GeSi5 (I-4m2, no. 119), under biaxial strain of -1% in the (110) plane by PBEsol → strain perpendicular to the (110) plane 0.791 %
InAlTe2 (R-3m), -1.2% uniaxial strain along [11-20] by PBE → length of lattice vector a 4.160 angstrom, lattice constant c 23.53 angstrom, ρ 5.655 g cm⁻³, mean NN distance 2.975 angstrom, shortest Al nearest-neighbour distance 2.844 angstrom, longest Al–X distance (X = first-shell neighbor) 2.867 angstrom